Within r2SCAN, an O atom (bonded to 2 In and 1 Ga; to 2 In, 1 Ga and 1 Zn without the defect; 2.74 Å from the defect) at an O vacancy holding one H (charge +1; as H on metal; the missing O was bonded to 2 In and 2 Zn; nearest metals Zn at 1.9 Å, In at 2.0 Å, In at 2.4 Å, Zn at 2.5 Å and Zn at 3.8 Å) in amorphous InGaZnO4 (remark: not checked against measurements; a learned potential made the glass; without the cell's charged background, about 0.2 eV higher per unit of positive charge; with the core hole its sign may differ) is found to have an initial-state O 1s binding-energy shift (relative to its element's mean in the defect-free film) of 0.19 eV and an initial-state O 1s binding-energy shift (relative to the same atom without the defect) of 0.17 eV.